Calculated properties

| formula | method | r(Ge-I), leaving ligand, reactant geometry [angstrom] | total Wiberg-Mayer bond order to the dissociating ligand | compliance-based force constant of the bond that breaks [N/m] | Bader charge of the leaving ligand in the reactant [e] | ΔE_elec for dissociation into unrelaxed fragments [kJ/mol] |
|---|---|---|---|---|---|---|
| the gas-phase reaction GeI2 → GeI + I | PBE0-D3(BJ) | 2.554 | 1.19 | 145 | -0.39 | 302 |